Calculated properties

Calculations on aqueous [Zn(C3H4N2)3(H2O)3]²⁺ (octahedral, singlet, ligand bound by 3 ring N, protonated at ring N ×3; ligand, in any protonation state: imidazole) with ωB97M-V/SMD//B3LYP-D4 with 12 explicit outer waters yield a total IAO charge on the outer water molecules of 0.43 e.

With ωB97M-V/SMD//B3LYP-D4 with 12 explicit outer waters, we obtain for [Pb(HSO4)(H2O)6]⁺ dissolved in water (pentagonal bipyramidal, singlet, ligand bound by 1 sulfuryl O, protonated at sulfuryl O; ligand, in any protonation state: sulfate) a total IAO charge on the outer water molecules of 0.32 e.

With ωB97M-V/SMD//B3LYP-D4 with 12 explicit outer waters, we obtain for [WOF3(OH)2]2- (solvent: water) (octahedral, S = 1/2) a total IAO charge on the outer water molecules of -0.15 e.

Calculations on the [Hf(C5H7O2)2(H2O)4]2+ cation in aqueous media (square antiprismatic, singlet, ligand bound by 4 carbonyl O; ligand, in any protonation state: acetylacetonate) with ωB97M-V/SMD//B3LYP-D4 with 12 explicit outer waters yield a total IAO charge on the outer water molecules of 0.54 e.

Calculations on [CeF4(OH)(H2O)2]- in aqueous media (pentagonal-bipyramidal environment, total spin 0) with ωB97M-V/SMD//B3LYP-D4 with 12 explicit outer waters yield a total IAO charge on the outer water molecules of -0.20 e.

Calculations on aqueous [Co(C2H2N3)(C2H3N3)(H2O)4]⁺ (octahedral, quartet, ligand bound by 2 ring N, protonated at ring N; ligand, in any protonation state: 1,2,4-triazole) with ωB97M-V/SMD//B3LYP-D4 with 12 explicit outer waters yield a total IAO charge on the outer water molecules of 0.10 e.

Calculations on the [Ni(C5H7O2)2(H2O)2] species in an aqueous medium (octahedral, triplet, ligand bound by 4 carbonyl O; ligand, in any protonation state: acetylacetonate) with ωB97M-V/SMD//B3LYP-D4 with 12 explicit outer waters yield a total IAO charge on the outer water molecules of -0.15 e.